First-principles data

PBE gives NiSi$_{2}$ (Fm$\bar{3}$m, No. 225) a lowest optical-branch frequency at the BZ center (negative for an imaginary mode) of 300.9 cm⁻¹.